PET-MAD-S 1.6 (machine-learned potential) predicts that Nb2W3Mo4 (P-3m1) (+1% biaxial strain in the (0001) plane, other dimensions held) has a lowest optical phonon at the zone centre (negative if imaginary) of 99.20 cm⁻¹. vdW-DF3-opt2 predicts that hexagonal-diamond Ge (P6_3/mmc, #194) (+2% uniaxial strain along [1-100], other dimensions held) has a calculated band gap of 0.00 eV. LDA predicts that Ag2 Mg1 Sn1 (P4/mmm, #123) (remark: doubtful) has a mean Fermi velocity of 10.64 10⁵ m/s. AM05 gives Co1 Pt1 Rh2 (I-4m2, #119) a density of states within about 0.2 eV of the Fermi level of 1.464 states/eV per atom, a mean Fermi velocity of 2.934 10⁵ m/s, a spin polarisation near the Fermi level of -17.86 % and a largest spin moment on one atom of 1.836 μB. GGA-PBEsol gives Cu3 Mg5 (Cmmm, #65) a density of states within about 0.2 eV of the Fermi level of 0.297 states/eV per atom. PET-OMat-S+D3(BJ) (machine-learned potential) gives Hg2Te2Se3S (Cm) (+1.5% biaxial strain in the (001) plane, other dimensions held) (remark: without LO-TO splitting) a highest zone-center phonon frequency of 281 cm-1. r²SCAN predicts that CaNi3ZnAl (P2/m) (-1% uniaxial strain along [100]) has a lattice constant a of 4.907 Å, a lattice constant b of 3.965 Å, a lattice constant c of 5.106 Å, a density of 5.816 g/cm³, a mean distance to the nearest neighbour of 2.522 Å and a shortest distance from Zn to its first shell of neighbours of 2.541 Å. SevenNet-0 (machine-learned potential) predicts that Cu3 Ir1 (Pm-3m, #221) (remark: without LO-TO splitting) has a highest zone-center phonon frequency of 244 cm-1.